{"formula": "Mo2S3Te", "sg": "C2/m, monoclinic", "case": "two-dimensional structure, N = 2 layers", "xc": "rVV10", "cleaving energy [J m-2]": 0.47}
{"formula": "K2CaBr4(100) surface", "sg": "C2/m, monoclinic", "case": "12.2 Å thick", "xc": "hybrid DFT (HSE06)", "average distance from each atom to its closest neighbor [Å]": 3.024, "film thickness t from the outermost nuclear positions [Å]": 10.18, "smallest interatomic separation [Å]": 2.888}
{"formula": "Pb5Se2Te3", "sg": "Fmmm, orthorhombic", "case": "gold substituting for lead (next to 5 Se and 1 Te), 1-in-15 replacement", "xc": "SevenNet-0 (machine-learned potential)", "substitution energy E_sub [eV]": 1.40}
{"formula": "Ca3Mg7Ag4", "sg": "C2/m, monoclinic", "case": "lead substituting for magnesium (site 4 of 4), 1-in-21 replacement", "xc": "HISS", "electronic DOS in a window of about ±0.4 eV centered on the Fermi energy [states/eV per atom]": 0.423}
{"formula": "BiSbTe3", "sg": "Pmn21", "xc": "rVV10", "computed Eg (direct) [eV]": 0.409}
{"formula": "IrInO4", "sg": "I41md", "case": "neutral In vacancy, 24-atom cell, from the pure elements", "xc": "SCAN", "remark": "doubtful: it includes the strain energy of another functional's geometry", "energy of formation [eV]": 6.61}
{"formula": "TiNb2N3", "sg": "P-6m2, hexagonal", "xc": "r²SCAN+D3(BJ)+SOC", "electronic DOS in a window of about ±0.2 eV centered on the Fermi energy [states/eV per atom]": 0.385}
{"formula": "V5Pd(100) surface", "sg": "C2/m, monoclinic", "case": "17.7 Å thick", "xc": "hybrid DFT (HSE06)", "electronic DOS in a window of about ±0.2 eV centered on the Fermi energy [states/eV per atom]": 0.571}
{"formula": "LaRu", "sg": "P63/mmc, hexagonal", "xc": "SOGGA", "remark": "doubtful: it includes the strain energy of another functional's geometry", "formation enthalpy [eV/atom]": -0.02}
{"formula": "RuCo5", "sg": "P-3m1, trigonal", "case": "iridium substituting for cobalt (site 4 of 5), 10% Ir-doped", "xc": "DFT (r2SCAN)", "electronic DOS in a window of about ±0.4 eV centered on the Fermi energy [states/eV per atom]": 0.903, "near-EF spin polarization [%]": -43.39, "net magnetic moment of the simulation cell (spin only) [Bohr magnetons]": 16.58, "maximum atom-resolved spin moment [Bohr magnetons]": 1.991}
{"formula": "NiAs-type titanium monosulfide", "case": "magnesium substituting for titanium, 1-in-18 replacement", "xc": "PBEsol+DMFT", "max. long-lived d moment (PM state) [Bohr magnetons]": 0.316, "maximum short-time (τ = 0) d-shell moment [Bohr magnetons]": 1.639}
{"formula": "ScAgZn2(110) surface", "sg": "F-43m, cubic", "case": "6.8 Å thick", "xc": "DFT-PBEsol", "WF [eV]": 4.05}
{"formula": "Pd5AuCu4", "sg": "Amm2, orthorhombic", "xc": "DFT-PBEsol", "mean atomic volume [Å³ per atom]": 13.5}
{"formula": "scandium(III) sulfide (Sc2S3)", "sg": "P-3m1, trigonal", "case": "two-dimensional structure, 1-layer-thick film", "xc": "rMS-RPBEl", "electron effective mass [m0]": 0.84}
{"formula": "Ca2AgBiSe4", "sg": "P2/m, monoclinic", "case": "neutral calcium vacancy (site 2 of 2), 32-site supercell, all Δμ = 0 relative to the elemental phases", "xc": "MACE-MPA-0 (machine-learned potential)", "energy of formation [eV]": 4.55}
{"formula": "Cd7Se2Te5", "sg": "R3m, rhombohedral", "case": "mercury substituting for cadmium (site 4 of 7), 1-in-21 replacement", "xc": "MS1", "remark": "doubtful: it includes the strain energy of another functional's geometry", "substitution energy E_sub [eV]": 0.72}
{"formula": "TlNi3O6(100) surface", "sg": "C2/m, monoclinic", "case": "9.4 Å thick", "xc": "DFT (LDA)", "electronic DOS in a window of about ±0.2 eV centered on the Fermi energy [states/eV per atom]": 0.461, "near-EF spin polarization [%]": -19.10, "maximum atom-resolved spin moment [Bohr magnetons]": 0.732}
{"formula": "CdZn5S6", "sg": "R3", "case": "neutral H interstitial, 24-atom cell", "xc": "BLYP", "net magnetic moment of the simulation cell (spin only) [Bohr magnetons]": 0.997, "maximum atom-resolved spin moment [Bohr magnetons]": 0.217}
{"formula": "InCu3O2", "sg": "Ibam, orthorhombic", "case": "cadmium substituting for indium, 16.7% Cd-doped", "xc": "DFT (LDA)", "electronic DOS in a window of about ±0.4 eV centered on the Fermi energy [states/eV per atom]": 0.202}
{"formula": "Zn2InSiAs4", "sg": "Fmm2, orthorhombic", "xc": "DFT (r2SCAN)", "mean atomic volume [Å³ per atom]": 23.2}
{"formula": "Sc4BBr3Cl2", "sg": "P-1, triclinic", "xc": "r²SCAN+SOC", "electronic DOS in a window of about ±0.4 eV centered on the Fermi energy [states/eV per atom]": 0.377}
{"formula": "OsGa2", "sg": "Fddd, orthorhombic", "xc": "DFT-PBEsol", "mean atomic volume [Å³ per atom]": 14.0}
{"formula": "Ta2Cu3Ga", "sg": "P2/m, monoclinic", "xc": "DFT (r2SCAN)", "mean atomic volume [Å³ per atom]": 14.4}
{"formula": "Rb2TaF2Br4(110) surface", "sg": "C2/m, monoclinic", "case": "5.9 Å thick", "xc": "HSE03+SOC", "remark": "doubtful: it includes the strain energy of another functional's geometry", "γ_surf [J m-2]": 0.04}
{"formula": "IrGe", "sg": "Pnma", "case": "(100) surface, 13.9 Å film", "xc": "DFT (LDA)", "electronic DOS in a window of about ±0.2 eV centered on the Fermi energy [states/eV per atom]": 0.553}
{"formula": "Ti2TaMn(110) surface", "sg": "P4/mmm, tetragonal", "case": "16.8 Å thick", "xc": "hybrid DFT (HSE06)", "WF [eV]": 4.45}
{"formula": "SbTeSe", "sg": "P-1, triclinic", "xc": "DFT (r2SCAN)", "remark": "doubtful", "mean atomic volume [Å³ per atom]": 31.8}
{"formula": "SrCa3Ag3Pd", "sg": "Pmm2, orthorhombic", "xc": "DFT (r2SCAN)", "mean atomic volume [Å³ per atom]": 25.3}
{"formula": "In3Al2As4Sb(010) surface", "sg": "Imm2, orthorhombic", "case": "8.5 Å thick", "xc": "HISS", "computed Eg (direct) [eV]": 1.626}
{"formula": "Ba4AuAg2", "sg": "C2/m", "case": "(010) surface, 12.0 Å film", "xc": "DFT (r2SCAN)", "WF [eV]": 2.45}
{"formula": "Ca2MgCu4", "sg": "I4/mcm", "case": "(101) surface, 9.0 Å film", "xc": "hybrid DFT (HSE06)", "remark": "doubtful: it includes the strain energy of another functional's geometry", "γ_surf [J m-2]": 0.80}
{"formula": "CaAg2S2", "sg": "P-3m1", "xc": "HISS", "computed bandgap [eV]": 2.35}